Calculated properties

As1 Cu2 Ge1 Y1 [I4mm, no. 107] / SG4 / volume: 17 Å³/atom
Ge2 Ni3 Pd3 Si1 [P-62m, no. 189] / PBEsol+DMFT / largest lasting moment of a d shell in the paramagnet: 0.000 μB / largest instantaneous moment of a d shell: 0.960 μB / mass enhancement of the quasiparticles: 1.137
Ti3Nb3Si4 [Amm2] / optB86b-vdW (remark: doubtful: it includes the strain energy of another functional's geometry) / formation energy: -0.7 eV/atom
As2 Cs4 Zn1 [R-3m, no. 166] / GGA-PBEsol / mean electron effective mass: 0.27 m_e